DFT results

crystal & case & method & remark & C_Q(¹⁷O) [MHz] \\
\hline
melt-quenched amorphous InGaZnO4 (quench rate 270 K/ps) & O atom (bonded to 1 Ga and 3 Zn at 1.82 to 2.35 Å), undefected host, quenched structure no. 5 & r2SCAN with semicore states & such values missed their lab check; a learned potential made the glass & 3.33 \\